formula; method; remark; log10 of the high-pressure-limit rate constant (cm³ molecule⁻¹ s⁻¹) at 100 °C; log10 of the high-pressure-limit rate constant (cm³ molecule⁻¹ s⁻¹) at 200 °C; log10 of the high-pressure-limit rate constant (cm³ molecule⁻¹ s⁻¹) at 300 °C; log10 of the high-pressure-limit rate constant (cm³ molecule⁻¹ s⁻¹) at 400 °C
gas-phase formation of BBr(OCH3)2 and HBr from BBr2OCH3 and CH3OH by protonolysis; transition-state theory with Eckart tunneling on PBE0-D3(BJ)//ωB97X-D3(BJ); the same calculation in ωB97M-V missed its lab check on rates; -15.3; -15.2; -15.2; -15.1
vapor-phase conversion of SiHCl3 and SiF4 into SiCl3F and SiHF3 by exchange of ligands; transition-state theory with Eckart tunneling on PBE0-D3(BJ)//ωB97X-D3(BJ); not checked against measurements; -40.0; -34.5; -31.0; -28.4
gas-phase reaction Rh(EtCp)(CO)2 + CH3 ⟶ Rh(cyclo[C(CHCH3)CHCHCHCH])(CO)2 + CH4, an abstraction; transition-state theory with Eckart tunneling on ωB97M-V//ωB97X-D3(BJ); not checked against measurements; -18.1; -17.2; -16.5; -15.9
gas-phase protolysis ScCp2Cl + CH3OH → Sc(CH3O)CpCl + CpH; transition-state theory with Eckart tunneling on PW6B95-D3(BJ)//ωB97X-D3(BJ); the same calculation in ωB97M-V missed its lab check on rates; -19.8; -18.8; -18.1; -17.6
gas-phase protolytic ligand exchange between PtCl2(CO)2 and CH3C(O)OH forming Pt(CH3C(O)O)Cl(CO)2 and HCl; transition-state theory with Eckart tunneling on r2SCAN-D4//ωB97X-D3(BJ); the same calculation in ωB97M-V missed its lab check on rates; -20.0; -18.2; -17.5; -17.1
vapor-phase conversion of VCl4 and SiH(CH3)3 into VHCl3 and SiCl(CH3)3 by exchange of ligands; transition-state theory with Eckart tunneling on r2SCAN-D4//ωB97X-D3(BJ); not checked against measurements; -25.4; -23.1; -21.5; -20.4